| formula | space group | theory | remark | net moment [μB per atom] |
|---|---|---|---|---|
| TiW4Si3 | I4/mcm, no. 140 | DFT (r2SCAN) | - | 0.0 |
| ordered NiTe0.5S1.5 | R-3m, no. 166 | r²SCAN+rVV10 | - | 0.0 |
| Tl2PbIn2S5 | Cm, no. 8 | DFT (r2SCAN) | - | 0.0 |
| Tc3GaAl2Si3 | Pmmn, no. 59 | HSEsol | - | 0.0 |
| GdAu3O6 | I4_1/a, no. 88 | hybrid DFT (HSE06) | the magnetic order is undecided | 0.7 |
| zirconium(IV) nitride | Pnma, no. 62 | DFT (r2SCAN) | - | 0.0 |
| AlHS | R3m | HSE06+D3 | - | 0.0 |
| barium aluminum niobate | Fm-3m, no. 225 | DFT (r2SCAN) | - | 0.0 |
| SrAg4Bi2 | R-3m, no. 166 | optB86b-vdW | - | 0.0 |
| OsSb3 | Im-3, no. 204 | DFT (r2SCAN) | - | 0.0 |
| Ge2SeS | R3m | r²SCAN+rVV10 | - | 0.0 |
| Li2CuNi7TiO11 | P1, no. 1 | DFT (r2SCAN) | - | 0.0 |